Simulation summary

Compound; System; Theory; Remark; ¹⁷O isotropic hyperfine coupling constant [MHz]; Principal ¹⁷O hyperfine coupling constant of smallest magnitude [MHz]; ¹⁷O hyperfine tensor eigenvalue of second-largest magnitude [MHz]; Principal ¹⁷O hyperfine coupling constant of largest magnitude [MHz]
low-density a-InGaZnO4 (ρ = 5.24 g/cm³); "O atom (neighbours Zn at 1.98 Å (which has 4 O), Zn at 1.99 Å (4 O), In at 2.20 Å (3 O), In at 2.30 Å (6 O); 5.43 Å from the defect) at an O vacancy holding one H (charge 0; as H on metal; the missing O was bonded to 2 Ga and 1 Zn; nearest metals Zn at 1.8 Å, Ga at 2.0 Å, Ga at 2.8 Å, Ga at 3.7 Å and Ga at 4.0 Å)"; r2SCAN; "not checked against measurements; a learned potential made the glass; this form is never the stable one in HSE06"; -75.0; -64.0; -64.0; -97.0